Simulation summary

r2SCAN predicts that a substitutional fluorine impurity (F_O) in low-density (5.24 g cm⁻³) amorphous InGaZnO₄ (charge +1, as a fluoride ion, with F bonded to In at 2.11 Å, Zn at 2.25 Å, Zn at 2.28 Å, In at 2.29 Å) (remark: a learned potential made the glass) has a harmonic wavenumber of the highest localised defect vibration (host immobilised) of 403 1/cm and a q_Bader of that F of -0.80 e.